DFT results

r2SCAN+U+rVV10 predicts that CrO3 in P-1 has a formation energy from the elements of -1.39 eV per atom. In experiments on CrO3 (Ama2), the formation enthalpy is -578 kJ/mol (298 K).
rev-vdW-DF2 gives BSF in Cm, monoclinic a net spin moment of 0.00 μB per atom.
r2SCAN gives Nb3Mn2FeB3 in Cmcm, orthorhombic a maximum local moment m_max of 3.80 μ_B, a magnetization of 0.00 T, an absolute value of the spin polarization at E_F of 0.0 % and an energy change from FM to the most stable non-FM ordering of -190 meV per magnetic atom.
r2SCAN gives Sm2O3 in P63, hexagonal a formation energy from the elements of -3.29 eV per atom. When Sm2O3 (phase not stated) is measured, the formation enthalpy is -1823 kJ/mol (298 K).